## near-interface oxygen vacancy in the a-Al2O3/ZnO(11-20) stack, interface 1, 2.3 Å into ZnO, 4×Zn coordination
r²SCAN results
remark: one site in one model; a metastable level in HSE06; the same calculation in HSE06 missed its lab check
thermodynamic charge transition level ε(+1/0) referenced to the ZnO valence band maximum: 0.98 eV